tetragonal GaCdZn2Rh8Sc4 [I4/mmm, No. 139] by BEEF-vdW (remark: doubtful) -> energy of mixing from Sc2Rh4ZnGa and Sc2Rh4ZnCd in the P4/mmm structure -3.664 meV/atom